{"compound": "PbYF5", "space_group": "C2/c, no. 15", "method": "r2SCAN shifted to the HSE06 gap with spin–orbit coupling", "refractive index extrapolated to infinite wavelength": 1.72, "high-frequency dielectric constant": 2.94, "real part of the complex refractive index at 589 nm": 1.74, "long-wavelength Δn": 0.020, "birefringence value (Δn) at λ = 589 nm": 0.020, "νd": 46}
{"compound": "NpTa3O10", "space_group": "Fddd, no. 70", "method": "DFT-r2SCAN", "energy above the convex hull [meV/atom]": 0.0, "E_coh per atom [eV/atom]": 7.23, "theoretical density [g cm⁻³]": 8.21, "spin-orbit-corrected formation energy per atom [eV/atom]": -3.185}